formula & symmetry & case & functional & remark & result \\
\hline
reaction NH* + O* → OH* + N* on Al/Cu-terminated θ-CuAl2(101) & - & - & rev-vdW-DF2 & not checked against measurements; the surface itself rearranges & energy change of the surface reaction, each species adsorbed on its own 0.71 eV \\
gaseous Ni(dmae)2 & - & name: bis(2-dimethylaminoethoxo)nickel & ωB97M-V without VV10//ωB97X-D3(BJ) & - & μ 0.38 D \\
zincblende GeSi & F4̄3m, cubic & interstitial N atom, ordered approximant, net defect charge +1 e, 1×10²⁶ defects/m³, e-ph scattering omitted & HSE06 (partly with r2SCAN force constants) + T-matrix and Boltzmann transport & the same calculation in r2SCAN missed its lab check on dopants that give free carriers; rough, as its electronic state depends on the k-points; the real, disordered material conducts heat much less well & κ_ph at 300 K for a 20 nm phonon-boundary scattering length 7.92 W/m·K; κ_ph at 300 K for a 100 nm phonon-boundary scattering length 15.8 W/m·K; κ_ph at 300 K for a 1000 nm phonon-boundary scattering length 25.1 W/m·K \\
P & Cmce, orthorhombic & A17 type, a < c < b, (010)[101] shear with the other stress components relaxed & rev-vdW-DF2 & the same calculation in r2SCAN+rVV10 missed its lab check & ideal shear strength (first maximum of the true stress) 0.76 GPa \\